Calculated properties

crystal & symmetry & system & theory & remark & result & measured \\
\hline
rhombohedral Mg₂Zn₃S₃Te₂ & R3m & - & PET-OMat-S (machine-learned potential) & - & incompressibility 50 GPa & - \\
monoclinic BaWN₃ & C2/m & - & TASK & - & calculated electronic band gap 1.66 eV & - \\
trigonal GaAl₂P₃ & P3m1 & at 2 gigapascals & GFN1-xTB (tight binding) & - & atomic volume 21.2 Å3/atom & - \\
tetragonal LaTi₂Mn₃ & P4/mmm & - & r²SCAN & doubtful & incompressibility 55 GPa & - \\
orthorhombic lanthanum gallate & - & under +2.4% shear between [100] and [010] & BEEF-vdW & - & strain energy per atom 2.136 meV/atom; shear component of the stress tensor 2.301 GPa & - \\
tetragonal ScNb₂Si₂ & P4/mbm & - & PBEsol & - & E_form -0.79 eV atom⁻¹ & - \\
tetragonal HfZrHgIn & I4/mmm & at 15 gigapascals & SevenNet-0 (machine-learned potential) & - & atomic volume 19.0 Å3/atom & - \\
tetragonal AgNaCdSiS₄ & I4̄ & - & PBEsol & - & directionally averaged hole effective mass (harmonic mean) 1.183 m_0; Hill-averaged shear modulus GH 15.01 GPa; VRH Young's modulus 41.14 GPa; elastic constant C11 65.04 GPa; elastic constant C12 47.28 GPa & - \\
NaAlSi & P4/nmm & - & PET-OMAD-S (machine-learned potential) & - & Hill-averaged shear modulus GH 21.56 GPa; VRH Young's modulus 54.51 GPa; elastic constant C11 77.45 GPa; elastic constant C12 34.64 GPa; elastic constant C13 19.06 GPa; elastic constant C33 55.55 GPa & - \\
trigonal Y₂CF₂ & P3̄m1 & - & r²SCAN & - & lowest zone-centre optic mode frequency (negative when imaginary) 139.0 cm^-1; mean κ_lat (T = 300 K) 7.824 W/(m K); κph(300 K) perpendicular to the c axis 8.976 W/(m K); lattice contribution to the c-axis thermal conductivity at 300 K 5.522 W/(m K); mean κ_lat of the monoisotopic crystal at T = 300 K 7.827 W/(m K) & - \\
MoRuNi2 & I-4m2 & - & MACE-MPA-0 (machine-learned potential) & - & atomic volume 12.9 Å3/atom & - \\
AuSn2Sb & C2/m & - & vdW-DF3-opt2 & - & calculated electronic band gap 0.00 eV & - \\
LiNbO3-type zinc metatitanate & R3c & uniaxial strain ε = -1.5% along [0001] & HSE06+BSE & - & binding energy Eb of the lowest-energy direct exciton 0.475 eV; energy of the first bright exciton 4.252 eV; n at 589 nm including e–h interaction 2.454 & - \\
hexagonal LaCO₃F & P6̄2m & - & PBEsol & - & static dielectric constant 14.1 & - \\
cubic calcium fluorosilicate (CaSiF₆) & Fm3̄m & - & HSE06 & - & E_form -3.67 eV atom⁻¹ & CaSiF6 (tetragonal): formation enthalpy -2824 kJ/mol (298.15 K) \\
cubic Pt₇Sb & Fm3̄m & - & HSE06 & - & lowest zone-centre optic mode frequency (negative when imaginary) 22.57 cm^-1 & - \\